1. Os$_{2}$B$_{3}$ (No. 194): HSE06 volume 9 Å³ per atom
2. Ag$_{2}$ZnSnTe$_{4}$ (No. 82), +1.5% equibiaxial strain in (001): PBEsol volume 31 Å³ per atom
3. TiRh$_{2}$Sn (No. 69): PET-MAD-S 1.6 (machine-learned potential) volume 16 Å³ per atom
4. In$_{2}$Al$_{2}$PSb$_{3}$ (No. 160): PBEsol volume 29 Å³ per atom
5. HfZr3GeSi (C2): SG4 volume 19 Å³ per atom
6. TiPdPt (No. 194): r2SCAN volume 15 Å³ per atom
7. ordered SrBr$_{0.75}$Cl$_{1.25}$ (No. 6): r2SCAN volume 32 Å³ per atom
8. MoTa$_{2}$VC$_{2}$ (No. 6): PET-OMAD-S (machine-learned potential) volume 13 Å³ per atom